DFT results

[LDA on r2SCAN+rVV10 geometries] free-standing (001) slab of tetragonal (P42/nmc) HfO2 with 6 cation layers, indexed on a 3.6 × 3.6 × 5.2 Å cell, with 1 × (O added as a peroxide) on each face per 25 Å² cell (remark: not checked against measurements; it may have no barrier to the lower form; only metastable): surface formation energy (mean of both faces, relative to the crystal and free O2 at 0 K) = 1.50 J m⁻², energy measured from the monoclinic (P21/c) bulk and a reservoir of free O2 at 0 K = 512.2 meV per cation, peroxide formation energy per added O, referenced to the clean slab and O2 (negative = exothermic) = -0.388 eV, abs. face-to-face vacuum-level offset = 0.10 eV
[r2SCAN+rVV10] a free-standing (110) film of 8 cation layers cut from monoclinic (P21/c) ZrO2, with 1 × (O added as a peroxide) on each face per 39 Å² cell (remark: not checked against measurements): surface formation energy (mean of both faces, relative to the crystal and free O2 at 0 K) = 1.75 J m⁻², energy measured from the monoclinic (P21/c) bulk and a reservoir of free O2 at 0 K = 525.2 meV per cation, peroxide formation energy per added O, referenced to the clean slab and O2 (negative = exothermic) = 0.085 eV, abs. face-to-face vacuum-level offset = 0.00 eV, IP − IP_bare (each from the bulk valence band edge and averaged over both faces) = 0.49 eV